Calculated properties

## tetragonal vanadium dioxide (VO$_{2}$) in I4/m, (100) facet, 15.0 Å thick layer
r2SCAN meta-GGA results
average nearest-neighbour interatomic distance: 1.840 Å
film thickness t from the outermost nuclear positions: 14.39 Å
smallest interatomic separation: 1.739 Å

## BaCuGa2 in Cmcm, (001) surface, 3.5 Å film
r2SCAN meta-GGA results
vacuum work function: 3.7 eV

## rhombohedral ordered GaP$_{0.625}$Sb$_{0.375}$ in R3, P$_{\mathrm{Ga}}^{×}$ (next to 2 P and 2 Sb), 32-atom cell, chemical potentials of the pure elements
PET-OMat-S (machine-learned potential) results
energy of formation: 1.2 eV

## rhombohedral Ta$_{2}$BSe$_{2}$ in R-3m
rev-vdW-DF2 results
remark: doubtful: it includes the strain energy of another functional's geometry
formation enthalpy: -0.8 eV atom⁻¹

## FeNbGe2 in P4/nmm, V substituting for Nb, 1 in 8
r2SCAN meta-GGA results
N(E) within ~0.4 eV of E$_{F}$: 0.360 states/eV per atom
spin polarisation of the electronic states near the Fermi level: -31.59 %
total spin magnetic moment of the cell: 24.24 Bohr magnetons
largest atomic spin magnetic moment: 2.867 Bohr magnetons

## trigonal ordered In$_{0.75}$Al$_{0.25}$Sb in P3m1, V$_{\mathrm{Sb}}^{×}$ (site 4 of 4), 32-atom cell, chemical potentials of the pure elements
DFT (PBEsol) results
energy of formation: 2.2 eV

## HfTa2SnSe8 in P2/m, neutral Ta vacancy, 36-atom cell, from the pure elements
r2SCAN meta-GGA results
remark: doubtful: it includes the strain energy of another functional's geometry
energy of formation: 3.9 eV

## monoclinic Cu$_{3}$Au$_{8}$ in C2/m, V$_{\mathrm{Au}}^{×}$ (site 4 of 4), Cu-rich case, periodic cell with 33 atoms
r2SCAN meta-GGA results
energy of formation: 0.6 eV

## BaAg2Bi2 in P4/nmm
r2SCAN meta-GGA results
a-axis length: 4.910 Å
cell length c: 12.21 Å
density: 8.700 g cm⁻³
average nearest-neighbour interatomic distance: 3.045 Å
smallest interatomic separation: 2.805 Å

## tetragonal AgVZr in P4/nmm, (101) facet, 11.8 Å thick layer
r²SCAN+SOC results
calculated band gap E$_{g}$: 0.0 eV

## cubic MgCa$_{3}$Sr in Pm-3m, In$_{\mathrm{Mg}}$, on 1 of 6 sublattice sites
MS0 results
N(E) within ~0.4 eV of E$_{F}$: 0.908 states/eV per atom

## monoclinic PdVTe$_{4}$ in Cm, 2D form, number of layers: 1
optB86b-vdW results
N(E) within ~0.2 eV of E$_{F}$: 0.693 states/eV per atom
spin polarisation of the electronic states near the Fermi level: 39.98 %
largest atomic spin magnetic moment: 0.966 Bohr magnetons

## monoclinic SnGe$_{2}$ in Cm, As$_{\mathrm{Ge}}$ (site 6 of 8), on 1 of 24 sublattice sites
r2SCAN meta-GGA results
a-axis length: 15.71 Å
lattice constant b: 4.243 Å
cell length c: 10.04 Å
mean distance between the dopant and its 4 nearest neighbours: 2.563 Å
volumetric strain based on volume per atom: 0.485 %

## hexagonal MoMgN$_{2}$ in P6$_{3}$/mmc, (11-20) facet, 7.2 Å thick layer
r2SCAN meta-GGA results
EA: 3.4 eV

## orthorhombic LuH$_{2}$O$_{2}$Cl in Pnma, N$_{\mathrm{O}}$ (site 2 of 2), x_N = 12.5%
DFT (PBEsol) results
total spin magnetic moment of the cell: 1 Bohr magnetons

## rhombohedral FeLa in R-3m
MACE-MPA-0 (machine-learned potential) results
remark: without LO-TO splitting
ω$_{max}$(Γ): 179 cm-1

## LaGa6 in P4/nbm, (101) surface, 4.7 Å film
HSE06 hybrid DFT results
remark: doubtful
N(E) within ~0.2 eV of E$_{F}$: 0.464 states/eV per atom

## trigonal ZrMgSb$_{2}$ in P-3m1, (10-10) facet, 10.6 Å thick layer
DFT-LDA results
remark: doubtful: it includes the strain energy of another functional's geometry
surface energy per unit area: 1.0 J m⁻²

## monoclinic In$_{4}$NPAs$_{2}$ in Pm, O$_{\mathrm{P}}$, on 1 of 4 sublattice sites
HSE06 hybrid DFT results
calculated E$_{gap}$ (HOMO-LUMO): 0.000 eV

## tetragonal Ir$_{2}$ErSi$_{2}$ in I4/mmm
r2SCAN meta-GGA results
magnetic moment per atom: 0.6 Bohr magnetons per atom

## orthorhombic Ru$_{2}$WTa$_{3}$ in Imma, (001) facet, 20.1 Å thick layer
r2SCAN meta-GGA results
average nearest-neighbour interatomic distance: 2.700 Å
film thickness t from the outermost nuclear positions: 17.99 Å
smallest interatomic separation: 2.553 Å

## orthorhombic Ni$_{4}$PtCo$_{2}$ in Imm2, (010) facet, 8.7 Å thick layer
r²SCAN-L results
remark: doubtful: it includes the strain energy of another functional's geometry
surface energy per unit area: 2.2 J m⁻²

## orthorhombic ZnMnBaSe$_{3}$ in Cmcm
r2SCAN meta-GGA results
remark: not the ground state
largest atomic spin magnetic moment: 4.601 Bohr magnetons

## orthorhombic Al$_{4}$Ag$_{6}$Ni$_{5}$Cu in Fmm2
DFT (PBEsol) results
polycrystalline longitudinal sound velocity: 4.963 km s⁻¹
polycrystalline transverse sound velocity: 2.284 km s⁻¹
Debye temperature derived from elastic moduli: 320.5 K